monoclinic lithium phosphide Li₃P₁₁ (space group Cm)
functional: r2SCAN shifted to the HSE06 gap
theoretical optical absorption onset relative to Eg: 0.45 eV
direct optical absorption onset E_onset at 10 μm⁻¹: 2.86 eV
direct optical absorption coefficient α at λ = 589 nm: 0.00 per μm
ideal solar cell efficiency η (thickness L = 0.5 μm, direct absorption): 13.2 %

orthorhombic manganese nickel phosphide MnNiP (space group Pnma)
functional: r2SCAN
Mn 3d PDOS per atom integrated over occupied states: 5.7
band center ε_3d − EF of occupied Mn states: -3.00 eV
Ni 3d PDOS per atom integrated over occupied states: 8.9
band center ε_3d − EF of occupied Ni states: -2.68 eV
P 3p PDOS per atom integrated over occupied states: 4.0
band center ε_3p − EF of occupied P states: -5.47 eV

monoclinic intermetallic Zn₅Ga₁₂Al₂ (space group C2/m)
functional: HSE06
theoretical VBM–CBM gap: 0.00 eV

CsCrH3 (space group P63/mmc)
functional: r2SCAN
Cs 5p PDOS per atom integrated over occupied states: 6.0
band center ε_5p − EF of occupied Cs states: -10.68 eV
Cr 3d PDOS per atom integrated over occupied states: 4.9
band center ε_3d − EF of occupied Cr states: -2.71 eV
H 1s PDOS per atom integrated over occupied states: 1.4
band center ε_1s − EF of occupied H states: -4.97 eV

Mn2PaTaO8 (space group Imm2)
functional: r2SCAN+U
theoretical minimum vertical gap between the valence and conduction bands: 0.54 eV
theoretical Eg (with SOC): 0.36 eV

orthorhombic Y₂S₂BrCl (space group Pmm2)
functional: r2SCAN
r2SCAN band gap without spin-orbit coupling: 3.27 eV

triclinic C₂₀H₁₆Br₂CuN₈O₈ (space group P1̄)
functional: r2SCAN+rVV10
N 2p PDOS per atom integrated over occupied states: 3.7
occupied N 2p band center relative to the valence band maximum: -5.86 eV
H 1s PDOS per atom integrated over occupied states: 0.6
occupied H 1s band center relative to the valence band maximum: -7.52 eV
Br 4p PDOS per atom integrated over occupied states: 4.9
occupied Br 4p band center relative to the valence band maximum: -2.66 eV

Ca2Rh2ZnAl (space group Ibam)
functional: r2SCAN
plasma frequency ωp: 4.37 eV
square root of the mean-square Fermi velocity: 6.00 ×10⁵ m/s
ρλ: 16.9 ×10⁻¹⁶ Ω m²
lowest Drude plasma frequency: 2.98 eV
largest principal plasma frequency: 4.93 eV
product of resistivity and electron mean free path along the most favourable axis: 13.7 ×10⁻¹⁶ Ω m²